Simulation summary

When a surface O atom (bonded to Ga, and to W of the adsorbate; 0.2 Å below the adsorbate-free surface's top heavy atom; one of 2 alike) beside the adsorbed product of the step O-H* + O-WF5* → (O)2WF4* + HF (earlier: WF6 binds at O-H and loses F as HF) on amorphous InGaZnO4 with a surface OH density of 6.9 nm⁻² (adsorbed at an areal density of 0.86/nm²) is calculated with r2SCAN+rVV10 (remark: one small patch, and a learned potential made the glass; the surface is metastable, as it has a lower form; the product may have lower forms), the length of the O–Ga bond is 1.83 angstrom and the substrate–adsorbate bond distance d(O–W) is 1.82 angstrom.